First-principles data

a-SiO2 surface with an areal OH density of 4.1 × 10¹⁴ cm⁻², reaction O-H* + O-Pd(acac)* → (O)2Pd* + Hacac (later ligand exchange; following O-H* + Pd(acac)2 → O-Pd(acac)* + Hacac; the grafted Pd is bonded to one O and one OH of the surface), 1.45 nm² cell / RPBE//r²SCAN+rVV10 (remark: not checked against measurements; may be largely strain; one patch of a glass that a learned potential made) / desorption energy of the gaseous product 1.19 eV
reconstructed bare β-Si3N4(0001), one impact of a neutral 25 eV Cl atom, incident along the normal, on a line that passes 1.78 Å from N 0.8 Å below the top and 0.46 Å from Si 1.9 Å below the top, slab at 0 K, at the moment of the greatest force on the projectile / PBEsol on r²SCAN geometries (remark: not checked against measurements; one trajectory, not a mean) / potential energy (relative to the slab at rest and the projectile far away) 12.87 eV